Calculated properties

* amorphous In-Ga-Zn oxide (In:Ga:Zn = 4:1:1), O atom (bonded to 2 In and 1 Ga; 2.79 Å from the defect) at an O vacancy holding two H (charge +2; as one H on metal and a hydroxyl; the missing O was bonded to 3 In and 1 Ga; nearest metals In at 2.2 Å, In at 2.2 Å, In at 2.3 Å, Ga at 2.4 Å and In at 3.1 Å): r2SCAN meta-GGA (remark: not checked against measurements; a learned potential made the glass; without the cell's charged background, about 0.2 eV higher per unit of positive charge; with the core hole its sign may differ) O 1s XPS binding energy shift (initial-state approximation) referenced to the mean of all O sites in the defect-free film 0.64 eV, initial-state contribution to the O 1s binding energy shift, referenced to the same atom with no defect present 0.47 eV
* reaction IrCl(CO)3(g) + 1/6 B2H6(g) → Ir(s) + 1/3 BCl3(g) + 3 CO(g) + 1/2 H2(g): RPBE//rev-vdW-DF2 (remark: this method missed its lab check, putting depositions too far uphill) ΔE_rxn (electronic) 1.65 eV, reaction free energy at 200 °C with each gas at 1 bar -0.24 eV, reaction free energy at 300 °C with each gas at 1 bar -0.58 eV, reaction free energy at 400 °C with each gas at 1 bar -0.93 eV